{"compound": "reaction AlH3(AsH3)⁺(g) → AlH3(g) + AsH3⁺(g)", "method": "ωB97M-V//ωB97X-D3(BJ)", "remark": "not checked against measurements", "energy of dissociation at 0 K [eV]": 0.99}
{"compound": "the gas-phase dissociation TaCl5(PH3)⁺ (in loosely held pieces) → TaCl5 + PH3⁺", "method": "ωB97M-V//ωB97X-D3(BJ)", "remark": "not checked against measurements; DFT may falsely share the charge between the ion's pieces", "energy of dissociation at 0 K [eV]": 1.04}
{"compound": "gas-phase reaction SnFI⁻ → SnI + F⁻", "method": "ωB97M-V//ωB97X-D3(BJ)", "remark": "not checked against measurements", "energy of dissociation at 0 K [eV]": 3.17}
{"compound": "gas-phase dissociation TeH(OMe)⁻ → TeH⁻ + OCH3", "method": "ωB97M-V//ωB97X-D3(BJ)", "remark": "not checked against measurements", "energy of dissociation at 0 K [eV]": 0.68}
{"compound": "gas-phase dissociation Zn(dmae)2⁻ → Zn(dmae)⁻ (rearranged) + dmae", "system": "dmae: 2-dimethylaminoethoxo", "method": "ωB97M-V//ωB97X-D3(BJ)", "remark": "not checked against measurements; the ion is at best metastable; a dipole-bound anion wouldn't show in this basis", "energy of dissociation at 0 K [eV]": 2.49}
{"compound": "the gas-phase dissociation TaH5⁻ → TaH4 + H⁻", "method": "ωB97M-V//ωB97X-D3(BJ)", "remark": "not checked against measurements", "energy of dissociation at 0 K [eV]": 3.26}
{"compound": "unimolecular decomposition of isolated Pb(OH)⁻ to OH⁻ and atomic Pb", "method": "ωB97M-V//ωB97X-D3(BJ)", "remark": "not checked against measurements; an atom's spin-orbit lowering may be too small", "energy of dissociation at 0 K [eV]": 1.85}
{"compound": "the gas-phase dissociation BMe(OH)⁻ → BMe + OH⁻", "method": "ωB97M-V//ωB97X-D3(BJ)", "remark": "not checked against measurements", "energy of dissociation at 0 K [eV]": 3.56}
{"compound": "the gas-phase dissociation ZrH(NHMe)3⁻ → ZrH(NHMe)2⁻ + NHMe", "method": "ωB97M-V//ωB97X-D3(BJ)", "remark": "not checked against measurements; the ion is at best metastable", "energy of dissociation at 0 K [eV]": 3.63}
{"compound": "gas-phase dissociation BHEt⁻ → BEt + H⁻", "method": "ωB97M-V//ωB97X-D3(BJ)", "remark": "not checked against measurements; a ground state's spin is unsure", "energy of dissociation at 0 K [eV]": 2.54}
{"compound": "the gas-phase dissociation OsH3⁻ → OsH2⁻ + H", "method": "ωB97M-V//ωB97X-D3(BJ)", "remark": "not checked against measurements; a ground state's spin is unsure", "energy of dissociation at 0 K [eV]": 2.71}
{"compound": "the gas-phase dissociation S(OH)2⁻ → S(OH)⁻ + OH", "method": "ωB97M-V//ωB97X-D3(BJ)", "remark": "not checked against measurements; the ion is at best metastable", "energy of dissociation at 0 K [eV]": 1.54}
{"compound": "dissociation of GaH(OH2)⁺ into GaH⁺ and H2O in the gas phase", "method": "ωB97M-V//ωB97X-D3(BJ)", "remark": "not checked against measurements", "energy of dissociation at 0 K [eV]": 1.33}
{"compound": "gas-phase dissociation GeMe3F⁺ → GeMe3⁺ + F", "method": "ωB97M-V//ωB97X-D3(BJ)", "remark": "not checked against measurements", "energy of dissociation at 0 K [eV]": 2.38}
{"compound": "gas-phase dissociation AlF3(PMe3)⁺ (in loosely held pieces) → AlF2(PMe3) + F⁺", "method": "ωB97M-V//ωB97X-D3(BJ)", "remark": "not checked against measurements", "energy of dissociation at 0 K [eV]": 15.54}
{"compound": "gas-phase dissociation WOF4(OMe2)⁺ (in loosely held pieces) → WOF4 + Me2O⁺", "method": "ωB97M-V//ωB97X-D3(BJ)", "remark": "not checked against measurements", "energy of dissociation at 0 K [eV]": 0.25}
{"compound": "gas-phase dissociation Se(OH)(OEt)⁺ → Se(OH)⁺ + OEt", "method": "ωB97M-V//ωB97X-D3(BJ)", "remark": "not checked against measurements; a structure keeps a stray imaginary mode", "energy of dissociation at 0 K [eV]": 3.16}
{"compound": "WCl⁻ + H dissociation channel of isolated WHCl⁻", "method": "ωB97M-V//ωB97X-D3(BJ)", "remark": "not checked against measurements", "energy of dissociation at 0 K [eV]": 2.71}
{"compound": "gas-phase dissociation BCl2(NEtMe)⁻ → BCl2 + NEtMe⁻", "method": "ωB97M-V//ωB97X-D3(BJ)", "remark": "not checked against measurements; the ion is at best metastable; a dipole-bound anion wouldn't show in this basis", "energy of dissociation at 0 K [eV]": 4.08}
{"compound": "gas-phase reaction ZrOF2⁻ → ZrOF + F⁻", "method": "ωB97M-V//ωB97X-D3(BJ)", "remark": "not checked against measurements", "energy of dissociation at 0 K [eV]": 4.77}
{"compound": "the gas-phase dissociation Si(tBu)Cl2⁻ → Si(tBu)Cl⁻ + Cl", "method": "ωB97M-V//ωB97X-D3(BJ)", "remark": "not checked against measurements", "energy of dissociation at 0 K [eV]": 4.80}
{"compound": "dissociation of ZnCl(OSiH3)⁺ into ZnCl⁺ and SiH3O in the gas phase", "method": "ωB97M-V//ωB97X-D3(BJ)", "remark": "not checked against measurements", "energy of dissociation at 0 K [eV]": 2.89}
{"compound": "the gas-phase dissociation La(iPrCp)3⁻ (rearranged) → La(iPrCp)2 + iPrCp⁻", "method": "ωB97M-V//ωB97X-D3(BJ)", "remark": "not checked against measurements", "energy of dissociation at 0 K [eV]": 3.03}
{"compound": "gas-phase dissociation HtBu-amd⁺ → (CH3)2CNHC(CH3)NC(CH3)3 + CH3⁺", "system": "parent molecule: N,N'-di-tert-butylacetamidine", "method": "ωB97M-V//ωB97X-D3(BJ)", "remark": "not checked against measurements", "energy of dissociation at 0 K [eV]": 5.90}